compound	symmetry	system	theory	remark	result
bare Ru(0001)	-	band of the symmetric Ru-F stretch of F bonded to three Ru (one mode per cell) at the reacting site before the step F* + H* → HF (earlier: HF dissociates at a bond to H), 1.0 nm² cell	GGA-PBEsol	such values missed their lab check in r2SCAN+rVV10	harmonic vibrational wavenumber ν̃ 381 cm⁻¹
clean Cu(111)	-	band of the C-H stretch of CH bonded to two C (4 modes per cell) at the reacting site after the step aniline → NHPh* + H* (aniline dissociates at a bond to H), supercell cross-section 0.9 nm²	GGA-PBEsol	such values missed their lab check in r2SCAN+rVV10; the product may have lower forms	intensity-weighted centroid of the harmonic frequencies 3099 cm⁻¹
H-covered Si(001)-2×1	-	band of the bend of SiH bonded to Ge and two Si (2 modes per cell) at the reacting site after the step H* + H* → H2(g) (with one atom from each of two neighbouring top atoms that aren't dimerised (SiH-H and GeH-H); each site atom also has an outer H), 2.4 nm² cell	r²SCAN+rVV10	the product may have lower forms	intensity-weighted centroid of the harmonic frequencies 620 cm⁻¹; harmonic wavenumber with deuterium substituted for hydrogen 460 cm⁻¹
monoclinic HfO2	P21/c	C on O's site next to Mg on Hf's site, charge +2, at a 3-fold site of O, C1 symmetry, local vibrational mode: the highest of 3, mainly a stretch of O-C	RPBE at r²SCAN's lattice	its lab check passed, but had no case like this	ω$_{harm}$ 1260 cm⁻¹
β-Si$_{3}$N$_{4}$(0001) with surface densities of 6.0 nm⁻² for NH$_{2}$ and 6.0 nm⁻² for NH	-	band of the rock of CH2 bonded to C and N (mixed with the rock of CH3 bonded to C; the higher in wavenumber of 2 such; one mode per cell) at the reacting site after the step N-H* + Hf(NEtMe)4 → N-Hf(NEtMe)3* + HNEtMe, supercell cross-section 1.5 nm²	r²SCAN+rVV10	such values missed their lab check in r2SCAN+rVV10; the product may have lower forms	harmonic vibrational wavenumber ν̃ 1160 cm⁻¹
gaseous NFCl⁻	-	triplet, in loosely held pieces, anion of: chlorofluoronitrogen	ωB97X-D3(BJ)	a ground state's spin is unsure	harmonic frequency 1 of 3 (lowest to highest) 75 cm⁻¹; harmonic frequency 2 of 3 (lowest to highest) 95 cm⁻¹; harmonic frequency 3 of 3 (lowest to highest) 1144 cm⁻¹
low-cristobalite SiO$_{2}$(101) (single-silanol coverage: 4.9 nm⁻²)	-	band of the Hf-N stretch of NH bonded to Hf and N (mixed with the skeletal bend at NH bonded to Hf and N; one mode per cell) at the reacting site after the step O-HfCl3* + N2H4 → O-HfCl2(NHNH2)* + HCl (earlier: HfCl4 binds at O-H and loses Cl as HCl), supercell cross-section 1.6 nm²	rev-vdW-DF2	such values missed their lab check in r2SCAN+rVV10; the product may have lower forms	harmonic vibrational wavenumber ν̃ 540 cm⁻¹
zircon-type HfSiO$_{4}$	-	pair made of a P-for-Si substitution and H in an interstitial position, charge 0, Cs symmetry, local vibrational mode: the highest of 6, mainly a stretch of P-H	HSE06 at r²SCAN's lattice	rough, as the stretch pulls hard on its neighbours	ω$_{harm}$ 2654 cm⁻¹
clean Co(0001)	-	band of the twist of CH2 bonded to C and S (mixed with the rock of CH3 bonded to C; the higher in wavenumber of 2 such; one mode per cell) at the reacting site after the step EtSH → SEt* + H* (EtSH dissociates at a bond to H), supercell cross-section 0.8 nm²	r²SCAN+rVV10	such values missed their lab check in r2SCAN+rVV10; the product may have lower forms	harmonic vibrational wavenumber ν̃ 1247 cm⁻¹; harmonic wavenumber with deuterium substituted for hydrogen 973 cm⁻¹
gaseous ZnFBr	-	name: bromofluorozinc	ωB97X-D3(BJ)	-	harmonic frequency 1 of 4 (lowest to highest) 125 cm⁻¹; harmonic frequency 2 of 4 (lowest to highest) 126 cm⁻¹; harmonic frequency 3 of 4 (lowest to highest) 311 cm⁻¹; harmonic frequency 4 of 4 (lowest to highest) 688 cm⁻¹
beta-Ga2O3	C2/m	C on O's site next to a vacancy of O, charge -2, at a 4-fold site of O and a 3-fold site of O, C1 symmetry, local vibrational mode: the only one, mainly a stretch of Ga-C	r2SCAN meta-GGA	its lab check passed, but had no case like this	ω$_{harm}$ 935 cm⁻¹; vibrational frequency in the harmonic approximation with the defect's C labelled as ¹³C rather than ¹²C 903 cm⁻¹
HfZrO4	Pc	C on O's site next to interstitial H, polar orthorhombic phase, Hf and Zr in alternate (001) planes, charge +3, at a 3-fold site of O, C1 symmetry, local vibrational mode: the 3rd highest of 5, a bend or wag of H across its bond to C	HSE06 at r²SCAN's lattice	the structure may be metastable in r2SCAN	ω$_{harm}$ 1203 cm⁻¹
m-ZrO$_{2}$	-	pair made of a N-for-O substitution and H in an interstitial position, charge 0, at a 3-fold site of O, C1 symmetry, local vibrational mode: the 2nd highest of 2, a bend or wag of H across its bond to N	RPBE at r²SCAN's lattice	-	ω$_{harm}$ 851 cm⁻¹
4H-SiC	P63mc	As on Si's site next to Mg on Si's site, 4H polytype, charge +1, Cs symmetry, local vibrational mode: the 2nd highest of 4, mostly of atoms other than the defect's Mg, in a phonon gap	RPBE at r²SCAN's lattice	its lab check passed, but had no case like this	ω$_{harm}$ 668 cm⁻¹
GaN(0001) with three NH$_{2}$ and one NH$_{3}$ per four surface Ga atoms (one adsorbate on each)	-	band of the antisymmetric N-H stretch of weakly hydrogen-bonded NH2 bonded to Ga (the lower in wavenumber of 2 such; 3 modes per cell), supercell cross-section 1.0 nm²	rev-vdW-DF2	the slab has an unscreened polarization field	intensity-weighted centroid of the harmonic frequencies 3391 cm⁻¹
gaseous HfOBr2⁻	-	doublet, anion of: dibromooxohafnium	ωB97X-D3(BJ)	-	harmonic frequency 1 of 6 (lowest to highest) 34 cm⁻¹; harmonic frequency 2 of 6 (lowest to highest) 66 cm⁻¹; harmonic frequency 3 of 6 (lowest to highest) 157 cm⁻¹; harmonic frequency 4 of 6 (lowest to highest) 197 cm⁻¹; harmonic frequency 5 of 6 (lowest to highest) 242 cm⁻¹; harmonic frequency 6 of 6 (lowest to highest) 898 cm⁻¹
cubic GaAs	-	pair made of a Si-for-As substitution and a Si-for-Ga substitution, charge 0, C3v symmetry, local vibrational mode: the 2nd highest of 4, 2-fold degenerate	r2SCAN meta-GGA	-	ω$_{harm}$ 389 cm⁻¹; harmonic vibrational frequency (64-site supercell, single k-point) 395 cm⁻¹; ω$_{harm}$ (both defect Si atoms as ³⁰Si instead of ²⁸Si) 378 cm⁻¹
gaseous PBr2⁻	-	singlet, anion of: phosphorus dibromide	ωB97X-D3(BJ)	-	harmonic frequency 1 of 3 (lowest to highest) 111 cm⁻¹; harmonic frequency 2 of 3 (lowest to highest) 345 cm⁻¹; harmonic frequency 3 of 3 (lowest to highest) 367 cm⁻¹
gaseous As(O)H	-	name: hydridooxoarsenic	ωB97X-D3(BJ)	-	harmonic frequency 1 of 3 (lowest to highest) 881 cm⁻¹; harmonic frequency 2 of 3 (lowest to highest) 1031 cm⁻¹; harmonic frequency 3 of 3 (lowest to highest) 2045 cm⁻¹
gaseous RhBr2⁻	-	triplet, anion of: rhodium dibromide	ωB97X-D3(BJ)	-	harmonic frequency 1 of 4 (lowest to highest) 55 cm⁻¹; harmonic frequency 2 of 4 (lowest to highest) 55 cm⁻¹; harmonic frequency 3 of 4 (lowest to highest) 174 cm⁻¹; harmonic frequency 4 of 4 (lowest to highest) 265 cm⁻¹
AlN(10$\bar{1}$0) with 1 ML NH$_{2}$ atop surface Al and 1 ML H atop surface N (one per site)	-	band of the bend of NH bonded to Al and Hf (mixed with the rock of NH2 bonded to Al; the lower in wavenumber of 2 such; one mode per cell) at the reacting site after the step N-H* + Hf(NEtMe)4 → N-Hf(NEtMe)3* + HNEtMe, supercell cross-section 0.9 nm²	r²SCAN+rVV10	noisy force constants; the product may have lower forms	harmonic vibrational wavenumber ν̃ 684 cm⁻¹
H/Si$_{0.5}$Ge$_{0.5}$(100)-(2×1) with two H per dimer (one on each atom)	-	band of the Si-H stretch of SiH bonded to three Ge (mixed with the Si-H stretch of SiH bonded to two Ge and Si; one mode per cell), supercell cross-section 1.2 nm²	rev-vdW-DF2	one random arrangement of the alloy	harmonic vibrational wavenumber ν̃ 2081 cm⁻¹
gaseous CCl2⁺	-	doublet, cation of: dichloromethylene	ωB97X-D3(BJ)	-	harmonic frequency 1 of 3 (lowest to highest) 346 cm⁻¹; harmonic frequency 2 of 3 (lowest to highest) 772 cm⁻¹; harmonic frequency 3 of 3 (lowest to highest) 1272 cm⁻¹
gaseous Sr(OH)⁻	-	singlet, anion of: hydroxostrontium	ωB97X-D3(BJ)	-	harmonic frequency 1 of 4 (lowest to highest) 272 cm⁻¹; harmonic frequency 2 of 4 (lowest to highest) 276 cm⁻¹; harmonic frequency 3 of 4 (lowest to highest) 457 cm⁻¹; harmonic frequency 4 of 4 (lowest to highest) 3984 cm⁻¹
gaseous HfOF2⁻	-	doublet, anion of: difluorooxohafnium	ωB97X-D3(BJ)	-	harmonic frequency 1 of 6 (lowest to highest) 123 cm⁻¹; harmonic frequency 2 of 6 (lowest to highest) 170 cm⁻¹; harmonic frequency 3 of 6 (lowest to highest) 217 cm⁻¹; harmonic frequency 4 of 6 (lowest to highest) 538 cm⁻¹; harmonic frequency 5 of 6 (lowest to highest) 543 cm⁻¹; harmonic frequency 6 of 6 (lowest to highest) 874 cm⁻¹
gaseous BiH3⁻	-	doublet, anion of: bismuth trihydride	ωB97X-D3(BJ)	the ion is at best metastable	harmonic frequency 1 of 6 (lowest to highest) 439 cm⁻¹; harmonic frequency 2 of 6 (lowest to highest) 576 cm⁻¹; harmonic frequency 3 of 6 (lowest to highest) 672 cm⁻¹; harmonic frequency 4 of 6 (lowest to highest) 826 cm⁻¹; harmonic frequency 5 of 6 (lowest to highest) 1236 cm⁻¹; harmonic frequency 6 of 6 (lowest to highest) 1800 cm⁻¹
CuAu-I ordered InGaAs$_{2}$	P$\bar{4}$m2, tetragonal	H in an interstitial position, In and Ga in alternate (001) planes (the real alloy is mostly random), charge +1, Cs symmetry, local vibrational mode: the 3rd highest of 3, a bend or wag of H across its bond to As	r2SCAN meta-GGA	less sure, as it changed much in a smaller cell	ω$_{harm}$ 408 cm⁻¹; ω$_{harm}$ (defect H → D) 301 cm⁻¹
gaseous TeOF⁺	-	singlet, cation of: fluorooxotellurium	ωB97X-D3(BJ)	-	harmonic frequency 1 of 3 (lowest to highest) 272 cm⁻¹; harmonic frequency 2 of 3 (lowest to highest) 739 cm⁻¹; harmonic frequency 3 of 3 (lowest to highest) 1029 cm⁻¹
anatase TiO$_{2}$	-	pair made of a Ti monovacancy and H in an interstitial position, charge -3, C1 symmetry, local vibrational mode: the 2nd highest of 2, a bend or wag of H across its bond to O	RPBE at r²SCAN's lattice	-	ω$_{harm}$ 998 cm⁻¹
gaseous SbO(OH)⁻	-	doublet, anion of: hydroxooxoantimony	ωB97X-D3(BJ)	-	harmonic frequency 1 of 6 (lowest to highest) 210 cm⁻¹; harmonic frequency 2 of 6 (lowest to highest) 324 cm⁻¹; harmonic frequency 3 of 6 (lowest to highest) 519 cm⁻¹; harmonic frequency 4 of 6 (lowest to highest) 792 cm⁻¹; harmonic frequency 5 of 6 (lowest to highest) 881 cm⁻¹; harmonic frequency 6 of 6 (lowest to highest) 3833 cm⁻¹
alpha-Al$_{2}$O$_{3}$	-	pair made of an O monovacancy and H in an interstitial position, charge -1, C1 symmetry, local vibrational mode: the 3rd highest of 3	PBEsol at r²SCAN's lattice	-	ω$_{harm}$ 941 cm⁻¹
wurtzite ZnO	P6$_{3}$mc, hexagonal	Si-for-Zn substitution, charge +2, C3v symmetry, local vibrational mode: the 3rd highest of 3, mostly of atoms other than the defect's Si	PBEsol at r²SCAN's lattice	its lab check passed, but had no case like this	ω$_{harm}$ 738 cm⁻¹